P_Si at the a-Ti0.50(Si,Ge)0.50/Si0.5Ge0.5 contact (sample 12, plane 3, site 1, neighbours: 2 Ge, 2 Si); r²SCAN (our DFT code, on VASP's structure); dopant segregation energy referenced to the bulk: -0.66 eV; electron injection barrier shift: -0.796 eV
As_i in the a-Ti0.50(Si,Ge)0.50 layer of a contact to Si0.5Ge0.5 (site 1, coordination 1 Ti + 3 Ge + 4 Si, sample 14); r²SCAN (our DFT code, on VASP's structure); dopant segregation energy referenced to the bulk: 1.75 eV; electron injection barrier shift: 0.014 eV
substitutional Ga on Si site 1 (4 Ti and 3 Si neighbors) in the film of the amorphous Ti0.50Si0.50/Si contact (sample 3); r²SCAN (VASP, relaxed, cutoff ev: 500, datasets: semicore); dopant segregation energy referenced to the bulk: -0.82 eV; electron injection barrier shift: 0.019 eV; dopant-induced volume change: 1.17 Å³
atom of sulfur inserted among 1 Ti and 4 Si neighbours in a void of the amorphous Ti0.50Si0.50 contact film on Si (sample no. 1, site no. 2); r²SCAN (VASP, relaxed, cutoff ev: 450, datasets: semicore); dopant segregation energy referenced to the bulk: -2.57 eV; electron injection barrier shift: 0.057 eV; dopant-induced volume change: 10.1 Å³
a-Ti0.50Si0.50/Si interface model 6 with B_Si in plane 4 (site 3, 4 Si in the first shell); r²SCAN (VASP, relaxed); dopant segregation energy referenced to the bulk: -0.28 eV; electron injection barrier shift: 0.687 eV; dopant-induced volume change: -11.3 Å³
wide sample 3 of the a-Ti0.50(Si,Ge)0.50/Si0.5Ge0.5 interface with the Ge atom at film site 15 replaced by Al (coordination shell of 6 Ti, 1 Ge and 1 Si); HSE06 + spin-orbit coupling; dopant segregation energy referenced to the bulk: -0.2 eV; electron injection barrier shift: 0.001 eV
substitutional In on Si site 1 (4 Ti and 3 Si neighbors) in the film of the amorphous Ti0.50Si0.50/Si contact (sample 3); HSE06 + spin-orbit coupling; dopant segregation energy referenced to the bulk: -0.95 eV; electron injection barrier shift: 0.071 eV
Sn for Si in plane 4 (site 1, with 4 Si as neighbours) at a contact of amorphous Ti0.50Si0.50 on Si, sample 14; HSE06 (our DFT code, unrelaxed, k points: 2, spin orbit: False); dopant segregation energy referenced to the bulk: -0.04 eV; electron injection barrier shift: -0.008 eV
As for Si in the film (site 1, with 2 Ti and 2 Si as neighbours) at a contact of amorphous Ti0.50Si0.50 on Si, wide sample 9; HSE06 + spin-orbit coupling; dopant segregation energy referenced to the bulk: -1.04 eV; electron injection barrier shift: -0.049 eV
In for Si in plane 2 (site 1, with 1 Ge and 3 Si as neighbours) at a contact of amorphous Ti0.33(Si,Ge)0.67 on Si0.5Ge0.5, sample 4; r²SCAN (our DFT code, on VASP's structure); dopant segregation energy referenced to the bulk: -0.98 eV; electron injection barrier shift: 0.226 eV
P-doped a-Ti0.50Si0.50/Si contact (wide sample 6, dopant on Si site 5 in plane 1, coordination: 1 Ti + 4 Si); r²SCAN (VASP, unrelaxed, k points: 3); dopant segregation energy referenced to the bulk: -0.4 eV; electron injection barrier shift: -0.089 eV
Se substituting for Si in plane 1 (site 3, 2 Ti, 2 Ge and 1 Si neighbors) of the amorphous Ti0.50(Si,Ge)0.50/Si0.5Ge0.5 interface (wide sample 3); HSE06 + spin-orbit coupling; dopant segregation energy referenced to the bulk: -2.47 eV; electron injection barrier shift: 0.006 eV
Ga-doped a-Ti0.50(Si,Ge)0.50/Si0.5Ge0.5 contact (wide-cell sample 7, dopant on Ge site 5 in plane 3, with 2 Ge and 2 Si neighbors); r²SCAN (VASP, relaxed, cells: 2); dopant segregation energy referenced to the bulk: -0.21 eV; electron injection barrier shift: 0.169 eV; dopant-induced volume change: -2.21 Å³
atom of antimony inserted among 4 Ti and 5 Si neighbours in a void of the amorphous Ti0.50Si0.50 contact film on Si (sample no. 23, site no. 1); HSE06 (our DFT code, unrelaxed, spin orbit: False); dopant segregation energy referenced to the bulk: 0.04 eV; electron injection barrier shift: -0.145 eV
B_i in the a-Ti0.50(Si,Ge)0.50 layer of a contact to Si0.5Ge0.5 (site 2, coordination 3 Ti + 2 Ge + 4 Si, sample 16); r²SCAN (VASP, relaxed); dopant segregation energy referenced to the bulk: 0.03 eV; electron injection barrier shift: -0.075 eV; dopant-induced volume change: -1.06 Å³
Sn_Ge in the amorphous layer of the a-Ti0.33(Si,Ge)0.67/Si0.5Ge0.5 contact (sample 2, site 1, neighbors: 1 Ti + 4 Ge); HSE06 + spin-orbit coupling; dopant segregation energy referenced to the bulk: -0.24 eV; electron injection barrier shift: -0.09 eV